DFT results

At the transition-state theory on HSE06-D3(BJ)//r2SCAN+rVV10 level, the etch step (*Si)2(*SiCl)SiCl + MeOH(g) → (*Si)2(*SiCl)Si(OCH3) + HCl(g) (MeOH replacing Cl) on (2×1)-reconstructed Si(100) surface with each dimer atom capped by a single Cl (supercell cross-section 1.18 nm²) (remark: r2SCAN+rVV10 missed its lab check on barriers) shows a log10 of the rate of crossing the barrier in s⁻¹ (from the gas at 1 Torr, per free site, 25 °C) of -7.8, a log10 of the rate of crossing the barrier in s⁻¹ (from the gas at 1 Torr, per free site, 250 °C) of -4.0, a log10 of the rate of crossing the barrier in s⁻¹ (from the gas at 1 Torr, per free site, 600 °C) of -1.9, a log10 of the rate constant of crossing the barrier in s⁻¹ (from the adsorbed state, 25 °C) of -0.6 and a log10 of the rate constant of crossing the barrier in s⁻¹ (from the adsorbed state, 250 °C) of 4.0.